Compound	System	Method	Remark	IR intensity per cell with the field normal to the surface [km/mol]
α-cristobalite SiO2(101) with 4.9 single silanols per nm²	band of the C-H stretch of CH bonded to two C and Hf (10 modes per cell) at the reacting site before the step O-Hf(C5H5)2Cl* + H2O → O-Hf(C5H5)2(OH)* + HCl (earlier: HfCp2Cl2 binds at O-H and loses Cl as HCl), 1.6 nm² cell	rev-vdW-DF2	not checked against measurements	17